Simulation summary

With DFT (r2SCAN), we obtain for Zr2CS2 [P-3m1, No. 164] a mass density of 4.48 g/cm^3, a crystal binding energy relative to isolated atoms of 6.36 eV per atom and a DOS at the Fermi level of 0.158 per eV per atom.

With DFT-PBEsol, we obtain for Bi2Mg4O9 [P-3c1, No. 165] a formation energy per atom of -1.9 eV per atom.

With DFT (r2SCAN), we obtain for Li4TlBiO6 [C2, No. 5] a shear modulus G of 40 GPa and a Young's modulus E of 105 GPa.

With DFT (r2SCAN), we obtain for a (031)-oriented Hf3GeSi5 surface [F222, No. 22] an electron work function of 4.1 eV.